Simulation summary

At the r2SCAN+rVV10 level, HCl on am-Ta2O5 with a surface OH concentration of 4.7×10¹⁴ cm⁻² (coverage 0.79 per nm², reacted: split into Cl (on Ta) and H (on O), 1 Cl-H bond opened) (remark: not checked against measurements; one small patch, and a learned potential made the glass; the surface is metastable, as it has a lower form; other products may be lower) shows an adsorption energy of the reacted state relative to the gas-phase molecule (negative if exothermic) of -1.37 eV.
According to HSE06-D3//r2SCAN+rVV10, F2 on the bare (101) surface of anatase TiO2 (coverage 0.86 per nm², reacted: split into 2 × F (on Ti), 1 F-F bond opened) (remark: not checked against measurements; other products may be lower) has an adsorption energy of the reacted state relative to the gas-phase molecule (negative if exothermic) of -3.29 eV.